First-principles data

hydroxylated monoclinic HfO2(-111) surface bearing 2.3 terminal OH, 2.3 bridging OH and 2.3 H2O per nm², reaction O-H* + SiCl4 → O-SiCl3* + HCl (first ligand exchange), simulation cell of area 1.31 nm² by rev-vdW-DF2//r2SCAN+rVV10 (remark: not checked against measurements; includes a rearrangement of the surface; other bonds change too; that state lies past the path's highest saddle) → reactant Ead (negative for exothermic adsorption) -1.11 eV